Simulation summary

transition-state theory on rev-vdW-DF2//r²SCAN+rVV10 (no better than guessing on published processes) run on bare W(110) surface versus an amorphous Si3N4 surface with 4.3 NH2 per nm² and 4.3 NH per nm², initial uptake of HfCl4 after the inhibitor butanoic acid (100 Pa; a layer with a one-molecule gap in each cell wherever it stays), p_precursor = 10 Pa (remark: this method missed its lab check on sticking probabilities; first steps on ideal surfaces, not a film's selectivity; one patch of a glass that a learned potential made; the slab has a lower form; this approach missed its lab check on selectivity; uptake on W(110) is rough) finished: decadic logarithm of the uptake rate ratio r(W(110))/r(Si3N4) at 250 °C = 8.0